With PBE, we obtain for Cr4SiB4 (P-4m2) a net spin moment of 0.00 μ_B/atom. Calculations on AgCsH2 (Immm) with r2SCAN yield a net spin moment of 0.00 μ_B/atom. With HSEsol, we obtain for PdPtS2 (P4_2/m) a net spin moment of 0.00 μ_B/atom. With PBE, we obtain for B2CU (R-3m) a net spin moment of 0.45 μ_B/atom. Calculations on potassium aluminate (P4_12_12) with r2SCAN yield a net spin moment of 0.00 μ_B/atom. Calculations on LiSmSn2 (Cmcm) with r2SCAN (remark: 4f moments left out) yield a net spin moment of 0.00 μ_B/atom. With r2SCAN, we obtain for lithium metaphosphate (Pbcn) a net spin moment of 0.00 μ_B/atom. With r2SCAN, we obtain for HfMnNi2 (Fm-3m) a net spin moment of 1.23 μ_B/atom. With rev-vdW-DF2, we obtain for Au4ClI3 (Pmm2) a net spin moment of 0.00 μ_B/atom. With r2SCAN, we obtain for barium monoferrite (BaFe2S4) (I4/m) a net spin moment of 0.00 μ_B/atom. With r2SCANh, we obtain for AlNaS2 (C2) a net spin moment of 0.00 μ_B/atom. Calculations on CaSn2 (Cmcm) with r2SCAN yield a net spin moment of 0.00 μ_B/atom.